Sr2SH2 [I4/mmm] by hybrid DFT (HSE06) => calculated lowest direct band-gap energy E<sub>dir</sub> 3.704 eV
YScO<sub>3</sub> [P2<sub>1</sub>/m] by B3LYP => calculated lowest direct band-gap energy E<sub>dir</sub> 5.287 eV
B2NAs [P-4m2], +1.6% uniaxial strain along [001] by hybrid DFT (HSE06) => calculated lowest direct band-gap energy E<sub>dir</sub> 0.704 eV, E(ε) − E(0) 3.150 meV atom⁻¹, uniaxial stress σ (positive in tension) 6.917 GPa
InScN<sub>2</sub> [Pmmn], -3% uniaxial strain along [001] by hybrid DFT (HSE06) => calculated lowest direct band-gap energy E<sub>dir</sub> 3.443 eV